{"compound": "Si(111), with one H on each top Si atom", "system": "etch step (*Si)3SiF + HF(g) + HF(g) → (*Si)2SiF2 + *SiH + HF(g) (HF breaking the Si-Si back bond, with a second HF as the proton's relay), 1.15 nm² cell", "method": "transition-state theory on r²SCAN+rVV10", "remark": "this method missed its lab check on barriers", "common logarithm of the elementary-step rate constant in s⁻¹ at 25 °C, referenced to the adsorbed state": -17.1, "common logarithm of the elementary-step rate constant in s⁻¹ at 250 °C, referenced to the adsorbed state": -4.4, "common logarithm of the elementary-step rate constant in s⁻¹ at 600 °C, referenced to the adsorbed state": 2.4}